Relaxed structures from a DFT study of these cases:
- dimethylbis(methylcyclopentadienyl)hafnium adsorbed on a full inhibitor layer of (dimethylamino)trimethylsilane (bound by SiMe3(NMe2) → SiC5H14N* + ½ H2; 2.0 per nm²) on bare W(110)
- the reaction [C5H14NSi]* + Hf(MeCp)2Me2 → Me* + [C5H14NSi]Hf(MeCp)2Me* (Hf(MeCp)2Me2 = dimethylbis(methylcyclopentadienyl)hafnium) at a full inhibitor layer of (dimethylamino)trimethylsilane (bound by SiMe3(NMe2) → SiC5H14N* + ½ H2; 2.0 per nm²) on bare W(110)
- the reaction Hf(MeCp)2Me2 → C14H19Hf* + H* (by C-H scission; Hf(MeCp)2Me2 = dimethylbis(methylcyclopentadienyl)hafnium) at a full inhibitor layer of (dimethylamino)trimethylsilane (bound by SiMe3(NMe2) → SiC5H14N* + ½ H2; 2.0 per nm²) on bare W(110)
- dimethylbis(methylcyclopentadienyl)hafnium adsorbed on a full inhibitor layer of (dimethylamino)trimethylsilane (bound by SiMe3(NMe2) → SiC5H14N* + ½ H2; 2.0 per nm²), less one molecule per cell, on bare W(110)
- the reaction Hf(MeCp)2Me2 → C14H19Hf* + H* (by C-H scission; Hf(MeCp)2Me2 = dimethylbis(methylcyclopentadienyl)hafnium) at a full inhibitor layer of (dimethylamino)trimethylsilane (bound by SiMe3(NMe2) → SiC5H14N* + ½ H2; 2.0 per nm²), less one molecule per cell, on bare W(110)

They can include metastable forms and reference structures, such as a clean host or a free molecule. Learned potentials proposed many of the starting structures, and made any amorphous part.

A slab (C15H42N3Si3W84), relaxed in r2SCAN+rVV10 with the first 42 atoms held:
147
Lattice="12.9382 0 0 -5.9863 11.47 0 0 0 25" pbc="T T F"
W 3.862 0.273 6
W 11.586 0.819 6
W 6.373 1.365 6
W 1.159 1.912 6
W 8.883 2.458 6
W 3.669 3.004 6
W -1.545 3.55 6
W 6.179 4.096 6
W 0.965 4.643 6
W 8.69 5.189 6
W 3.476 5.735 6
W -1.738 6.281 6
W 5.986 6.827 6
W 0.772 7.374 6
W 8.497 7.92 6
W 3.283 8.466 6
W -1.931 9.012 6
W 5.793 9.558 6
W 0.579 10.104 6
W -4.635 10.651 6
W 3.09 11.197 6
W 0 0 8.235
W 7.724 0.546 8.235
W 2.51 1.092 8.235
W 10.235 1.639 8.235
W 5.021 2.185 8.235
W -0.193 2.731 8.235
W 7.531 3.277 8.235
W 2.317 3.823 8.235
W 10.042 4.37 8.235
W 4.828 4.916 8.235
W -0.386 5.462 8.235
W 7.338 6.008 8.235
W 2.124 6.554 8.235
W -3.09 7.101 8.235
W 4.635 7.647 8.235
W -0.579 8.193 8.235
W 7.145 8.739 8.235
W 1.931 9.285 8.235
W -3.283 9.832 8.235
W 4.441 10.378 8.235
W -0.772 10.924 8.235
W 3.864 0.27 10.469
W 11.585 0.822 10.477
W 6.368 1.37 10.466
W 1.161 1.918 10.478
W 8.878 2.457 10.49
W 3.665 2.988 10.479
W -1.547 3.549 10.465
W 6.183 4.106 10.477
W 0.962 4.64 10.48
W 8.683 5.19 10.48
W 3.478 5.721 10.469
W -1.738 6.277 10.485
W 5.975 6.833 10.455
W 0.774 7.373 10.465
W 8.491 7.917 10.468
W 3.284 8.472 10.474
W -1.933 9.013 10.465
W 5.802 9.551 10.453
W 0.583 10.114 10.477
W -4.629 10.67 10.478
W 3.086 11.206 10.482
W 0.011 0.029 12.612
W 5.051 2.177 12.619
W 2.289 3.868 12.648
W 4.797 4.91 12.633
W -0.413 5.507 12.634
W 2.115 6.582 12.644
W -3.065 7.144 12.628
W 4.624 7.644 12.61
W -0.566 8.197 12.647
W 7.149 8.743 12.611
W 1.914 9.233 12.633
W -3.272 9.814 12.62
W 4.423 10.36 12.647
W -0.726 10.904 12.606
W 7.78 0.544 12.722
W 2.53 1.067 12.738
W 10.266 1.691 12.652
W -0.178 2.716 12.693
W 7.495 3.265 12.661
W 10.021 4.401 12.679
W 7.358 6.01 12.663
C 9.417 0.323 14.347
C 8.156 4.722 14.368
H 4.149 10.892 14.538
H 10.123 1.201 14.612
C 0.83 3.44 14.576
H 7.667 3.741 14.693
H 1.864 3.93 14.664
H 9.254 4.59 14.662
N 2.603 1.129 15.099
H 4.691 1.479 15.071
H 0.234 4.213 15.089
H 6.541 11.439 15.142
H 6.748 8.069 15.158
H -4.106 10.61 15.323
H 3.718 2.929 15.363
H -2.34 10.779 15.369
H 6.254 0.188 15.514
C 3.794 1.865 15.582
H 8.478 8.023 15.553
Si 1.096 1.966 15.693
H 4.886 6.842 15.69
C -3.286 11.234 15.68
C 7.495 7.633 15.831
H 3.271 8.988 15.76
H 0.835 10.027 15.828
Si 7.536 5.759 15.887
C -0.23 0.684 15.957
Si 8.663 0.202 16.117
H 11.757 1.188 16.143
H 8.392 2.621 16.164
H 3.903 5.486 16.207
C 0.916 11.064 16.162
N 5.974 5.175 16.355
C 4.819 6.047 16.434
H 4.797 8.894 16.636
H 3.932 1.712 16.659
C 3.749 9.207 16.72
H 0.012 0.098 16.85
H -3.307 11.276 16.778
C 8.829 1.9 16.853
H 6.478 3.202 16.908
H 9.804 5.718 16.86
H 7.265 7.972 16.851
H 9.876 2.184 16.985
N 3.664 10.613 17.048
C 8.814 5.423 17.222
H 0.55 11.125 17.194
H 4.832 3.695 17.282
C 5.868 4.039 17.252
C 1.441 2.626 17.422
H 2.164 3.445 17.429
H 4.701 6.504 17.429
H 8.87 4.38 17.527
H 3.27 8.577 17.486
H 8.323 1.994 17.816
H 0.502 3.022 17.824
H 1.787 1.854 18.115
H 8.591 6.026 18.106
H 6.162 4.276 18.286
H 5.341 10.594 18.315
C 4.291 10.92 18.311
H 10.26 0.52 18.513
H 3.792 10.408 19.148

A slab (C29H62HfN3Si3W84), relaxed in r2SCAN+rVV10 with the first 42 atoms held:
182
Lattice="12.9382 0 0 -5.9863 11.47 0 0 0 30" pbc="T T F"
W 3.862 0.273 6
W 11.586 0.819 6
W 6.373 1.365 6
W 1.159 1.912 6
W 8.883 2.458 6
W 3.669 3.004 6
W -1.545 3.55 6
W 6.179 4.096 6
W 0.965 4.643 6
W 8.69 5.189 6
W 3.476 5.735 6
W -1.738 6.281 6
W 5.986 6.827 6
W 0.772 7.374 6
W 8.497 7.92 6
W 3.283 8.466 6
W -1.931 9.012 6
W 5.793 9.558 6
W 0.579 10.104 6
W -4.635 10.651 6
W 3.09 11.197 6
W 0 0 8.235
W 7.724 0.546 8.235
W 2.51 1.092 8.235
W 10.235 1.639 8.235
W 5.021 2.185 8.235
W -0.193 2.731 8.235
W 7.531 3.277 8.235
W 2.317 3.823 8.235
W 10.042 4.37 8.235
W 4.828 4.916 8.235
W -0.386 5.462 8.235
W 7.338 6.008 8.235
W 2.124 6.554 8.235
W -3.09 7.101 8.235
W 4.635 7.647 8.235
W -0.579 8.193 8.235
W 7.145 8.739 8.235
W 1.931 9.285 8.235
W -3.283 9.832 8.235
W 4.441 10.378 8.235
W -0.772 10.924 8.235
W -1.535 3.551 10.423
W 3.88 0.283 10.466
W 11.588 0.812 10.466
W 6.386 1.366 10.48
W 1.16 1.903 10.465
W 8.87 2.45 10.492
W 3.672 3.014 10.479
W 6.191 4.093 10.491
W 0.964 4.641 10.461
W 8.698 5.205 10.474
W 3.487 5.757 10.487
W -1.741 6.274 10.469
W 5.963 6.809 10.49
W 0.768 7.374 10.45
W 8.485 7.916 10.476
W 3.288 8.469 10.485
W -1.948 9.002 10.465
W 5.79 9.539 10.486
W 0.589 10.126 10.473
W -4.633 10.661 10.477
W 3.084 11.202 10.488
W 10.249 1.677 12.603
W -0.188 2.697 12.616
W 2.302 3.872 12.583
W 10.016 4.395 12.626
W -0.397 5.455 12.61
W 2.124 6.554 12.624
W -0.577 8.185 12.572
W 7.169 8.739 12.603
W 1.911 9.248 12.602
W -3.308 9.847 12.603
W 4.43 10.407 12.638
W -0.826 10.945 12.583
W 0.025 0.002 12.698
W 2.489 1.122 12.679
W 4.976 2.215 12.658
W 7.564 3.253 12.652
W 7.373 6.015 12.66
W -3.048 7.164 12.748
W 7.741 0.539 12.845
W 4.853 4.894 12.796
W 4.594 7.609 12.848
C 9.726 0.462 14.43
C 8.577 4.704 14.381
H 4.387 8.825 14.392
C 0.733 1.265 14.47
H 4.573 2.374 14.542
H 1.867 1.448 14.618
H 0.364 2.347 14.599
H 7.822 5.549 14.61
H 0.678 9.116 14.616
H 4.429 11.016 14.593
H 10.436 1.311 14.673
C 4.843 3.52 14.653
H 2.448 9.417 14.829
H 8.11 3.84 14.894
H -0.467 5.222 14.876
H 1.939 4.39 15.006
N -2.902 7.197 15.072
H -0.775 7.318 15.133
H -0.901 10.849 15.149
H 5.769 3.494 15.224
C 4.544 7.997 15.191
C 1.441 9.644 15.223
N 1.191 11.081 15.167
H 7.991 7.645 15.312
H 4.01 3.585 15.4
H -1.194 3.713 15.405
H 1.706 6.997 15.407
H -1.651 8.847 15.39
H -3.867 9.027 15.384
Si 9.979 5.426 15.47
H 7.06 9.77 15.506
C -1.211 4.787 15.567
Hf 4.245 5.81 15.586
C -1.648 7.777 15.606
H 5.653 0.937 15.747
C -3.984 7.984 15.691
H 5.428 8.357 15.698
C -0.119 11.343 15.748
H 3.678 8.221 15.834
H -2.951 11.402 15.762
Si 8.576 0.431 15.88
C 1.998 4.856 15.993
H 7.231 2.486 16.052
Si 0.345 0.657 16.24
C 1.794 6.264 16.209
H 1.396 9.236 16.236
H 5.603 10.34 16.297
C 6.691 10.366 16.341
H 11.112 1.858 16.512
H 6.982 4.525 16.54
C 8.058 2.053 16.608
H 8.884 2.763 16.604
H -0.809 5.001 16.564
H 6.819 7.177 16.711
H -1.581 7.63 16.693
H -3.947 7.926 16.787
H -0.185 10.945 16.773
C -3.067 11.443 16.85
C 6.183 5.072 17.006
C 12.017 1.731 17.107
H 5.098 2.427 17.15
C 6.114 6.477 17.115
H 3.621 9.927 17.093
N 1.79 0.803 17.217
C 1.658 4.187 17.187
H -3.157 10.407 17.224
H 3.836 0.392 17.277
H -0.534 2.723 17.342
H 1.728 3.117 17.322
C 9.532 5.35 17.306
H 6.996 9.904 17.288
C 3.189 10.895 17.348
C 1.336 6.423 17.541
H 7.745 1.916 17.647
H 8.529 5.657 17.588
H 9.7 4.341 17.693
C 5.076 4.511 17.695
H -2.691 5.991 17.835
C 4.951 6.798 17.844
H 0.311 8.315 17.804
H 3.933 11.46 17.913
H 11.724 1.247 18.043
C 4.824 3.07 17.986
H 2.341 10.719 18.021
C 1.237 5.14 18.115
H 4.6 7.793 18.076
H 3.773 2.898 18.211
C 4.322 5.591 18.198
C 1.073 7.692 18.284
H 1.975 8.306 18.375
C 1.637 0.836 18.662
H 5.416 2.748 18.849
H 3.404 5.496 18.751
H 0.901 1.581 18.964
H 2.593 1.104 19.127
H 0.96 4.95 19.146
H -4.651 11.332 19.087
H 0.723 7.475 19.295

A slab (C29H62HfN3Si3W84), relaxed in r2SCAN+rVV10 with the first 42 atoms held:
182
Lattice="12.9382 0 0 -5.9863 11.47 0 0 0 30" pbc="T T F"
W 3.862 0.273 6
W 11.586 0.819 6
W 6.373 1.365 6
W 1.159 1.912 6
W 8.883 2.458 6
W 3.669 3.004 6
W -1.545 3.55 6
W 6.179 4.096 6
W 0.965 4.643 6
W 8.69 5.189 6
W 3.476 5.735 6
W -1.738 6.281 6
W 5.986 6.827 6
W 0.772 7.374 6
W 8.497 7.92 6
W 3.283 8.466 6
W -1.931 9.012 6
W 5.793 9.558 6
W 0.579 10.104 6
W -4.635 10.651 6
W 3.09 11.197 6
W 0 0 8.235
W 7.724 0.546 8.235
W 2.51 1.092 8.235
W 10.235 1.639 8.235
W 5.021 2.185 8.235
W -0.193 2.731 8.235
W 7.531 3.277 8.235
W 2.317 3.823 8.235
W 10.042 4.37 8.235
W 4.828 4.916 8.235
W -0.386 5.462 8.235
W 7.338 6.008 8.235
W 2.124 6.554 8.235
W -3.09 7.101 8.235
W 4.635 7.647 8.235
W -0.579 8.193 8.235
W 7.145 8.739 8.235
W 1.931 9.285 8.235
W -3.283 9.832 8.235
W 4.441 10.378 8.235
W -0.772 10.924 8.235
W 8.879 2.465 10.445
W 3.673 3.005 10.443
W -4.617 10.644 10.436
W 3.865 0.278 10.472
W 11.577 0.816 10.492
W 6.372 1.368 10.465
W 1.154 1.904 10.49
W -1.541 3.54 10.499
W 6.164 4.124 10.463
W 0.958 4.632 10.478
W 8.687 5.186 10.475
W 3.473 5.736 10.47
W -1.742 6.267 10.467
W 5.984 6.838 10.472
W 0.78 7.381 10.483
W 8.49 7.902 10.478
W 3.288 8.488 10.499
W -1.921 9.012 10.464
W 5.805 9.569 10.473
W 0.581 10.114 10.483
W 3.085 11.197 10.5
W 2.496 1.076 12.615
W 5.057 2.204 12.629
W 7.566 3.279 12.583
W 2.308 3.831 12.628
W 4.834 4.906 12.614
W 2.167 6.578 12.61
W -3.076 7.084 12.615
W 4.669 7.658 12.622
W -0.594 8.182 12.606
W 7.145 8.745 12.611
W -3.285 9.825 12.601
W 7.668 0.53 12.655
W 10.188 1.662 12.675
W -0.158 2.751 12.746
W 10.028 4.389 12.691
W -0.383 5.435 12.665
W -0.802 10.901 12.652
W 6.934 11.465 12.659
W 7.361 6.021 12.757
W 1.918 9.276 12.807
W 4.413 10.368 12.81
C 11.288 0.44 14.134
H 12.462 0.562 14.403
C 5.892 0.773 14.356
H 7.942 3.088 14.546
C 9.046 3.433 14.477
C 0.692 3.911 14.522
H 1.799 4.265 14.53
H 5.45 1.78 14.653
H 3.143 1.854 14.743
H 0.19 4.928 14.696
H 6.923 0.802 14.783
H 2.851 6.913 14.806
H 5.321 0.018 14.935
H 9.527 2.558 14.957
N 1.895 8.802 15.064
Si 3.485 9.793 15.136
H 10.956 0.631 15.151
H 1.772 0.792 15.239
H 5.311 5.821 15.212
N 7.419 5.843 15.165
H 1.088 6.872 15.208
H 6.056 4.229 15.365
H -2.415 6.725 15.442
C 2.038 7.384 15.399
H 8.488 7.65 15.426
H 6.741 7.831 15.363
C 2.624 1.361 15.614
H -0.151 8.799 15.566
Si 8.843 4.838 15.696
C 6.148 5.274 15.668
C 7.55 7.203 15.741
H 3.271 4.063 15.834
H -3.571 9.876 15.769
H 0.667 10.357 15.784
H 8.653 0.656 15.874
C 0.781 9.285 15.884
H 3.401 0.653 15.993
H 4.725 7.747 16.038
H 11.276 2.721 16.125
H -1.752 5.274 16.141
C -2.636 5.916 16.141
H 7.063 11.102 16.245
Si 0.681 3.288 16.306
C 3.078 11.229 16.342
C 4.505 8.761 16.368
H 2.313 7.249 16.454
H 5.46 9.261 16.542
N 2.246 2.351 16.637
H 4.303 2.907 16.641
H 12.124 1.295 16.689
C 3.329 3.386 16.694
C -4.026 9.995 16.748
H 9.991 0.052 16.846
C -0.864 2.374 16.787
H 6.078 5.359 16.762
H 7.495 7.176 16.841
H 0.966 9.047 16.944
H 5.509 1.226 17.038
C -5.243 10.68 17.013
H 2.396 10.907 17.133
H 7.584 3.285 17.243
H -2.77 6.323 17.151
C 8.372 4.036 17.343
H 1.574 5.435 17.287
H 3.976 8.702 17.328
C 0.786 4.719 17.512
H -0.161 5.263 17.495
H 3.255 3.957 17.615
H 9.255 3.523 17.738
H -1.137 2.616 17.816
H -0.729 10.192 17.88
C 5.084 0.932 17.988
C -3.555 9.476 17.964
Hf 2.621 0.479 18.145
H 8.057 4.766 18.095
H -2.66 8.889 18.087
C 7.403 10.572 18.392
C -1.034 11.068 18.432
H 0.93 4.346 18.53
H 11.654 0.355 18.642
C 4.592 1.779 19.007
H 4.557 2.855 18.987
C -4.455 9.871 18.989
H 5.431 10.126 19.017
C 6.143 10.953 19.088
H 0.392 1.878 19.229
C 1.394 1.667 19.612
C -1.578 11.081 19.745
H 1.878 2.628 19.817
H -4.385 9.621 20.037
C 4.172 0.963 20.081
H 6.318 11.16 20.144
H -1.956 8.993 20.16
H 1.263 1.166 20.578
C -1.702 9.92 20.675
H 3.751 1.31 21.011
H -0.746 9.755 21.18
H -2.451 10.103 21.446

A slab (C24H48HfN2Si2W84), relaxed in r2SCAN+rVV10 with the first 42 atoms held:
161
Lattice="12.9382 0 0 -5.9863 11.47 0 0 0 27.5" pbc="T T F"
W 3.862 0.273 6
W 11.586 0.819 6
W 6.373 1.365 6
W 1.159 1.912 6
W 8.883 2.458 6
W 3.669 3.004 6
W -1.545 3.55 6
W 6.179 4.096 6
W 0.965 4.643 6
W 8.69 5.189 6
W 3.476 5.735 6
W -1.738 6.281 6
W 5.986 6.827 6
W 0.772 7.374 6
W 8.497 7.92 6
W 3.283 8.466 6
W -1.931 9.012 6
W 5.793 9.558 6
W 0.579 10.104 6
W -4.635 10.651 6
W 3.09 11.197 6
W 0 0 8.235
W 7.724 0.546 8.235
W 2.51 1.092 8.235
W 10.235 1.639 8.235
W 5.021 2.185 8.235
W -0.193 2.731 8.235
W 7.531 3.277 8.235
W 2.317 3.823 8.235
W 10.042 4.37 8.235
W 4.828 4.916 8.235
W -0.386 5.462 8.235
W 7.338 6.008 8.235
W 2.124 6.554 8.235
W -3.09 7.101 8.235
W 4.635 7.647 8.235
W -0.579 8.193 8.235
W 7.145 8.739 8.235
W 1.931 9.285 8.235
W -3.283 9.832 8.235
W 4.441 10.378 8.235
W -0.772 10.924 8.235
W 6.377 1.376 10.432
W 5.803 9.554 10.449
W 3.864 0.267 10.475
W 11.587 0.83 10.481
W 1.162 1.916 10.468
W 8.885 2.466 10.476
W 3.653 2.999 10.473
W -1.541 3.562 10.472
W 6.188 4.114 10.479
W 0.94 4.628 10.471
W 8.683 5.191 10.49
W 3.456 5.728 10.456
W -1.747 6.272 10.474
W 5.98 6.827 10.475
W 0.772 7.374 10.494
W 8.493 7.916 10.486
W 3.28 8.473 10.476
W -1.934 9.005 10.458
W 0.584 10.104 10.487
W -4.628 10.672 10.485
W 3.076 11.185 10.466
W 7.77 0.509 12.634
W 10.251 1.651 12.608
W 5.09 2.149 12.591
W 4.832 4.978 12.631
W 2.135 6.554 12.601
W -3.089 7.097 12.62
W 4.594 7.667 12.615
W -0.597 8.175 12.62
W 7.122 8.783 12.604
W 4.432 10.365 12.623
W -0.718 10.903 12.575
W -0.007 0.034 12.666
W -0.215 2.732 12.729
W 7.551 3.268 12.664
W 2.412 3.782 12.688
W 9.975 4.396 12.694
W -0.346 5.412 12.685
W -3.306 9.827 12.659
W 2.553 1.059 12.769
W 7.309 6.062 12.773
W 1.884 9.228 12.812
C 9.306 0.279 14.296
H 4.774 4.424 14.425
C 3.624 4.184 14.473
H 4.125 10.928 14.519
H 4.551 2.176 14.592
C 8.987 3.804 14.64
H -3.147 10.111 14.634
C -3.112 11.266 14.636
H 9.832 1.175 14.705
C 3.526 2.688 14.662
H 7.897 3.472 14.73
C -0.194 3.868 14.706
H -0.05 5.016 14.685
H 3.868 0 15.051
H -2.458 7.233 15.108
Hf 1.079 1.6 15.173
H 9.505 3.006 15.191
N 7.407 6.209 15.23
H 8.279 8.143 15.202
N 1.904 9.383 15.209
H 5.783 0.417 15.329
H -1.127 3.729 15.26
H 2.9 7.552 15.342
H 6.512 8.111 15.342
H -0.217 9.422 15.362
H 0.639 3.761 15.464
H 5.331 6.108 15.524
H 0.521 7.822 15.532
H 3.962 8.934 15.523
H -3.76 11.33 15.547
Si 2.165 11.128 15.647
C 3.15 4.781 15.728
Si 8.896 5.31 15.734
C 7.441 7.62 15.663
H 6.289 10.505 15.699
H 6.163 4.56 15.753
C 2.98 8.542 15.789
C 0.631 8.881 15.786
H 11.021 1.417 15.868
C 6.23 5.635 15.92
H 3.086 5.843 15.904
C -2.632 6.524 15.929
C 6.566 0.543 16.073
H 6.772 1.617 16.125
C 2.977 2.495 16.053
H -1.695 5.979 16.064
C 6.6 11.353 16.296
C 11.915 1.133 16.385
C 2.856 3.831 16.646
H 3.415 1.703 16.664
H -2.818 7.107 16.84
H 7.507 7.692 16.758
H -4.12 9.59 16.753
H 2.886 8.474 16.88
H 0.629 8.986 16.881
H 6.287 5.823 16.999
H 6.214 0.212 17.056
C -5.221 11.401 17.179
C -0.307 1.956 17.273
H 4.075 10.732 17.278
C 3.074 11.16 17.294
H -0.559 2.974 17.531
C 8.662 4.675 17.497
H 9.157 0.731 17.62
H 7.889 3.908 17.577
C -4.302 10.288 17.568
C 0.801 1.221 17.747
H 9.605 4.221 17.821
H -3.336 10.674 17.903
C 2.43 4.114 18.048
H 2.487 10.641 18.059
H 1.375 3.89 18.222
H 8.43 5.469 18.212
H 2.59 5.167 18.285
H 1.548 1.566 18.444
H -4.733 9.717 18.396
H 3.003 3.515 18.763

A slab (C24H48HfN2Si2W84), relaxed in r2SCAN+rVV10 with the first 42 atoms held:
161
Lattice="12.9382 0 0 -5.9863 11.47 0 0 0 27.5" pbc="T T F"
W 3.862 0.273 6
W 11.586 0.819 6
W 6.373 1.365 6
W 1.159 1.912 6
W 8.883 2.458 6
W 3.669 3.004 6
W -1.545 3.55 6
W 6.179 4.096 6
W 0.965 4.643 6
W 8.69 5.189 6
W 3.476 5.735 6
W -1.738 6.281 6
W 5.986 6.827 6
W 0.772 7.374 6
W 8.497 7.92 6
W 3.283 8.466 6
W -1.931 9.012 6
W 5.793 9.558 6
W 0.579 10.104 6
W -4.635 10.651 6
W 3.09 11.197 6
W 0 0 8.235
W 7.724 0.546 8.235
W 2.51 1.092 8.235
W 10.235 1.639 8.235
W 5.021 2.185 8.235
W -0.193 2.731 8.235
W 7.531 3.277 8.235
W 2.317 3.823 8.235
W 10.042 4.37 8.235
W 4.828 4.916 8.235
W -0.386 5.462 8.235
W 7.338 6.008 8.235
W 2.124 6.554 8.235
W -3.09 7.101 8.235
W 4.635 7.647 8.235
W -0.579 8.193 8.235
W 7.145 8.739 8.235
W 1.931 9.285 8.235
W -3.283 9.832 8.235
W 4.441 10.378 8.235
W -0.772 10.924 8.235
W 6.378 1.375 10.43
W 3.865 0.268 10.474
W 11.587 0.83 10.481
W 1.162 1.916 10.467
W 8.886 2.465 10.475
W 3.654 3 10.472
W -1.541 3.562 10.472
W 6.187 4.114 10.479
W 0.94 4.628 10.472
W 8.683 5.191 10.489
W 3.456 5.728 10.456
W -1.746 6.272 10.474
W 5.981 6.827 10.475
W 0.772 7.373 10.495
W 8.492 7.916 10.485
W 3.28 8.472 10.476
W -1.935 9.005 10.457
W 5.804 9.554 10.45
W 0.584 10.104 10.487
W -4.628 10.672 10.485
W 3.076 11.184 10.467
W 7.767 0.512 12.633
W 10.252 1.649 12.609
W 5.089 2.153 12.595
W 4.833 4.979 12.63
W 2.134 6.557 12.604
W -3.088 7.095 12.619
W 4.592 7.669 12.617
W -0.599 8.175 12.619
W 7.122 8.783 12.605
W 4.429 10.363 12.625
W -0.719 10.906 12.573
W -0.004 0.033 12.667
W -0.212 2.731 12.729
W 7.55 3.266 12.662
W 2.414 3.785 12.688
W 9.976 4.395 12.694
W -0.344 5.411 12.687
W -3.305 9.825 12.656
W 2.557 1.059 12.766
W 7.311 6.063 12.77
W 1.879 9.232 12.811
C 9.304 0.276 14.295
H 4.777 4.433 14.423
C 3.631 4.181 14.474
H 4.112 10.912 14.521
H 4.58 2.184 14.583
C 3.543 2.682 14.65
C 8.987 3.797 14.638
H -3.137 10.11 14.633
C -3.092 11.264 14.629
H 9.837 1.168 14.707
H 7.898 3.462 14.73
C -0.19 3.86 14.709
H -0.051 5.007 14.689
H -2.092 11.465 15.03
H -2.441 7.213 15.118
Hf 1.092 1.591 15.172
H 9.507 2.999 15.186
N 7.415 6.207 15.234
H 8.296 8.137 15.206
N 1.849 9.401 15.208
H 5.811 0.541 15.341
H -1.123 3.716 15.262
H 6.529 8.112 15.347
H -0.27 9.537 15.342
H 2.719 7.516 15.406
H 0.643 3.752 15.466
H 5.34 6.118 15.522
H 0.391 7.902 15.491
H 3.877 8.833 15.515
H -3.725 11.339 15.55
Si 2.16 11.139 15.649
C 3.167 4.766 15.739
Si 8.899 5.3 15.737
C 7.456 7.617 15.668
H 6.315 10.482 15.7
H 6.162 4.565 15.753
C 2.875 8.516 15.809
C 0.548 8.951 15.763
H 11.036 1.388 15.873
C 6.235 5.639 15.921
H 3.112 5.827 15.927
C -2.623 6.506 15.939
C 2.999 2.477 16.042
C 6.591 0.599 16.096
H -1.69 5.954 16.078
H 6.847 1.659 16.198
C 6.625 11.332 16.293
C 11.934 1.108 16.386
H 3.443 1.682 16.646
C 2.88 3.807 16.648
H -4.081 9.582 16.743
H -2.808 7.089 16.85
H 7.523 7.688 16.763
H 2.791 8.497 16.902
H 0.539 9.037 16.86
H 6.289 5.826 17
H 6.216 0.243 17.062
C -5.194 11.385 17.174
C -0.291 1.934 17.274
H 4.075 10.688 17.258
C 3.085 11.143 17.288
H -0.547 2.95 17.535
C 8.661 4.656 17.497
H 9.201 0.71 17.614
H 7.888 3.888 17.572
C -4.265 10.278 17.559
C 0.823 1.203 17.744
H 9.604 4.199 17.818
H -3.302 10.672 17.891
C 2.467 4.072 18.058
H 2.494 10.638 18.058
H 1.408 3.864 18.233
H 8.43 5.446 18.217
H 2.645 5.118 18.314
H 1.569 1.55 18.442
H -4.689 9.704 18.388
H 3.031 3.45 18.758
